First-principles data

Calculations on the recoil ejection of HfF from the surface of amorphous HfO2 with 6.7 OH per nm², then modified (OH replaced by F: 0.8 per nm²) (T = 0 K, supercell area 1.19 nm², one trajectory following a 15.4 eV outward normal recoil of the whole HfF species, with its Hf atom 1.67 Å deeper than the topmost atom and 6 Hf–O bonds to the surface) with r2SCAN molecular dynamics (remark: may be off, as the trajectory didn't conserve energy well; the fragment may still share charge with the slab where its flight was stopped; a learned potential made the glass) yield a strongest force attracting the HfF species back towards the surface of 6.94 eV/Å, an increase in HfF height at maximum force F_max of 2.64 Å, a HfF(OH)₄ exit angle relative to the normal as it clears the surface of 10 deg, a lateral center-of-mass kinetic energy of HfF(OH)₄ upon detachment from the surface of 0.09 eV, an internal (rotational + vibrational) kinetic energy of the ejected HfF(OH)₄ as it comes clear of 1.13 eV and a kinetic energy of the substrate when the HfF(OH)₄ group clears the surface of 0.94 eV.